SCAN gives w-boron nitride (space group No. 186) a calculated electronic band gap of 5.7 eV. In experiments on BN (h-BN, P63/mmc), the band gap is 6.1 eV.